Computed values

1. ordered Mg0.25Cd0.75Te0.25S0.5Se0.25 [Pm]: optB88-vdW (remark: doubtful: it includes the strain energy of another functional's geometry) enthalpy of mixing ΔH_mix from the Pm end members MgCd3S3Se and MgCd3Te3Se 20.93 meV per atom